## PdGeS (R3)
r²SCAN results
ρ: 6.77 g/cc
signed distance to the hull of all other phases (positive above): 7 meV/atom
cohesive energy per atom: 4.13 eV per atom

## YMg3Pd2 (P6/mmm)
PBE results
ρ: 5.10 g/cc
signed distance to the hull of all other phases (positive above): 73 meV/atom
cohesive energy per atom: 3.22 eV per atom
electronic density of states at the Fermi level N(EF): 0.56 per eV per atom

## orthorhombic stannous fluoride
r2SCAN+rVV10 results
ρ: 5.10 g/cc
signed distance to the hull of all other phases (positive above): 8 meV/atom
cohesive energy per atom: 4.18 eV per atom
lab value: SnF2 (C2/c): cohesive energy = 3.81 eV per atom (heats of formation); SnF2 (monoclinic, C2/c): density = 4.87 g/cm³ (293 K)

## LiMgPt2Sb2 (R3m)
r²SCAN results
ρ: 9.16 g/cc
cohesive energy per atom: 4.01 eV per atom
electronic density of states at the Fermi level N(EF): 0.42 per eV per atom

## KSmCu2As2 (P-3m1)
r²SCAN results
ρ: 5.81 g/cc
signed distance to the hull of all other phases (positive above): -14 meV/atom
electronic density of states at the Fermi level N(EF): 0.16 per eV per atom

## CaInAlS4 (I-4)
r²SCAN results
ρ: 3.09 g/cc

## Cd(HCO2)2 (Pnnm)
r²SCAN results
ρ: 3.25 g/cc
signed distance to the hull of all other phases (positive above): 183 meV/atom
cohesive energy per atom: 4.60 eV per atom

## germanium telluride (GeTe) (Pnma)
r2SCAN+rVV10 results
ρ: 5.86 g/cc
signed distance to the hull of all other phases (positive above): 57 meV/atom
cohesive energy per atom: 3.29 eV per atom
lab value: GeTe (R3m): density = 6.17 g/cm³ (single crystal, 298 K), cohesive energy = 3.05 eV per atom (heats of formation)